Y2CoRuO6 (#14) | r²SCAN+U | density: 6.30 g cm⁻³ | energy above the convex hull of competing phases: 9 meV per atom
RbPbLuF6 (#2), non-spin-polarized | PBE | density: 6.61 g cm⁻³ | energy of cohesion: 4.83 eV per atom
ordered Hg0.5Cd0.5Sb (#19) | r²SCAN | density: 7.76 g cm⁻³ | energy above the convex hull of competing phases: 13 meV per atom | energy of cohesion: 1.70 eV per atom
Y2NbBe4S (#160) | r²SCAN | density: 4.40 g cm⁻³ | energy above the convex hull of competing phases: 307 meV per atom | energy of cohesion: 4.52 eV per atom | total density of states (TDOS) at E_F: 0.52 per eV per atom
LiMnAs (P4/nmm) | r²SCAN | density: 4.17 g cm⁻³ | energy of cohesion: 3.27 eV per atom; vs measured: density = 4.02 g/cm³ (LiMnP type, measured density)
KO (#139) | r²SCAN+U | density: 2.20 g cm⁻³; vs measured: KO (Cmce): density = 2.4 g/cm³
GaGe2As3 (#160) | r²SCAN+D4 | density: 5.33 g cm⁻³ | total density of states (TDOS) at E_F: 0.063 per eV per atom
NaAgPdBr6 (#146) | r²SCAN+rVV10 | density: 5.02 g cm⁻³ | energy above the convex hull of competing phases: 3 meV per atom | energy of cohesion: 2.61 eV per atom
Ba4Sb3 (I-43d) | r²SCAN | density: 5.21 g cm⁻³ | energy above the convex hull of competing phases: 35 meV per atom | energy of cohesion: 3.52 eV per atom | total density of states (TDOS) at E_F: 1.12 per eV per atom
Hf4Ta5C5N4 (#139) | r²SCAN | density: 14.08 g cm⁻³ | energy of cohesion: 8.00 eV per atom | total density of states (TDOS) at E_F: 0.22 per eV per atom
LiOsWO6 (#65) | r²SCAN | density: 8.09 g cm⁻³ | energy above the convex hull of competing phases: 36 meV per atom | energy of cohesion: 5.70 eV per atom
Li3B2Cl9 (#4) | r²SCAN+rVV10 | density: 1.81 g cm⁻³ | energy above the convex hull of competing phases: 41 meV per atom | energy of cohesion: 3.63 eV per atom
Li8Sb2Se (#139) | r²SCAN+rVV10 | density: 3.25 g cm⁻³ | energy above the convex hull of competing phases: 25 meV per atom | energy of cohesion: 2.83 eV per atom
BaSnTeO6 (#149) | PBE | density: 5.39 g cm⁻³ | energy above the convex hull of competing phases: -42 meV per atom | energy of cohesion: 4.67 eV per atom
ThPb (#62) | r²SCAN | density: 11.47 g cm⁻³ | energy above the convex hull of competing phases: 55 meV per atom | energy of cohesion: 4.81 eV per atom | total density of states (TDOS) at E_F: 0.39 per eV per atom; vs measured: ThPb (tetragonal, related to α-ThSi2, I41/amd): density = 12.51 g/cm³ (X-ray density, X-ray powder diffraction)
RaBaPbO4 (#123) | r²SCAN | density: 8.25 g cm⁻³ | energy above the convex hull of competing phases: 4 meV per atom | energy of cohesion: 4.69 eV per atom